Within r²SCAN, Y2AgZn4Al3 (space group C222, no. 21) (remark: doubtful) is found to have an electronic density of states near the Fermi level (within about 0.4 eV) of 0.355 states/eV per atom.

Within GGA-PBEsol, a neutral H interstitial in TiPtCuAl (space group F-43m) (32-atom cell) is found to have an electronic density of states near the Fermi level (within about 0.4 eV) of 0.364 states/eV per atom.